Computed values

Q: What does DFT (r2SCAN) give for SrPt2Cu3 intermetallic [P6/mmm, #191]?
A: The average net Bader charge per Sr atom is 1.40 e, the average net Bader charge per Pt atom is -0.82 e and the average net Bader charge per Cu atom is 0.08 e.

Task: estimate the DFT (r2SCAN) result for HfRhIn5 [P4/mmm].
Answer: average net Bader charge per Hf atom 1.19 e, average net Bader charge per Rh atom -0.94 e and average net Bader charge per In atom -0.05 e

Q: What does DFT (r2SCAN) give for the calcium zirconium sulfide Ca2ZrS4 [Pbam, #55]?
A: The average net Bader charge per Ca atom is 1.53 e, the average net Bader charge per Zr atom is 2.25 e and the average net Bader charge per S atom is -1.33 e.

Task: estimate the DFT (r2SCAN) result for Sc2HfZr [Pmm2].
Answer: average net Bader charge per Sc atom 0.96 e, average net Bader charge per Hf atom -1.26 e and average net Bader charge per Zr atom -0.65 e

Task: estimate the DFT (r2SCAN) result for SrScNpO6 [P-31c].
Answer: average net Bader charge per Sr atom 1.70 e, average net Bader charge per Sc atom 2.09 e, average net Bader charge per Np atom 2.90 e and average net Bader charge per O atom -1.12 e

Task: estimate the r2SCAN+U result for the thallium copper fluoride Tl3Cu2F7 [I4/mmm, #139].
Answer: average net Bader charge per Tl atom 0.88 e, average net Bader charge per Cu atom 1.44 e and average net Bader charge per F atom -0.79 e

Task: estimate the DFT (r2SCAN) result for Y3Pt2Au intermetallic [P4/mmm, #123].
Answer: average net Bader charge per Y atom 1.75 e, average net Bader charge per Pt atom -1.84 e and average net Bader charge per Au atom -1.57 e

Q: What does r2SCAN+rVV10 give for the rubidium europium antimonide RbEuSb [P4/nmm, #129]?
A: The average net Bader charge per Rb atom is 0.73 e, the average net Bader charge per Eu atom is 1.20 e and the average net Bader charge per Sb atom is -1.93 e.

Task: estimate the DFT (r2SCAN) result for ScRu4Sn3 intermetallic [I4/mmm, #139].
Answer: average net Bader charge per Sc atom 1.56 e, average net Bader charge per Ru atom -0.81 e and average net Bader charge per Sn atom 0.56 e

Q: What does DFT (r2SCAN) give for Ti4Sn2CO [P-3m1]?
A: The average net Bader charge per Ti atom is 1.37 e, the average net Bader charge per Sn atom is -0.92 e, the average net Bader charge per C atom is -2.12 e and the average net Bader charge per O atom is -1.54 e.

Q: What does r2SCAN+U give for the iron platinum gallium oxide FePtGaO6 [P-31c, #163]?
A: The average net Bader charge per Fe atom is 1.98 e, the average net Bader charge per Pt atom is 1.92 e, the average net Bader charge per Ga atom is 2.02 e and the average net Bader charge per O atom is -0.99 e.

Q: What does r2SCAN+rVV10 give for YbOCl [R-3m, #166]?
A: The average net Bader charge per Yb atom is 2.11 e, the average net Bader charge per O atom is -1.38 e and the average net Bader charge per Cl atom is -0.73 e.